formula	symmetry	case	theory	result
Rb2GaH5	I4mm	on the lattice of Rb2AuH5	PBEsol	mean nearest-neighbour (NN) spacing 1.993 angstrom; ⟨d⟩ from the Ga site to its 4 NNs 1.708 angstrom
Pb3PtS7Te	R3m	-	HSE06	conduction-band effective mass 0.65 m_e
InGa3P4	R3m	-	HISS	computed energy gap 2.29 eV
BaMgBiF	P4/nmm	-	PET-MAD-S 1.6 (machine-learned potential)	ΔHf -2.13 eV atom⁻¹
TiSi3C4	Pmm2	-	r2SCAN	ΔHf -0.26 eV atom⁻¹
YCuOS	R-3m	-	evGW0@r2SCAN	computed minimum vertical band gap 2.603 eV
Zn4Si3GeN8	P1	at 1.5 GPa	PBE0	computed energy gap 5.36 eV
HfWGeSi3	P4mm	-	BEEF-vdW	average volume per atom 15.2 Å³ per atom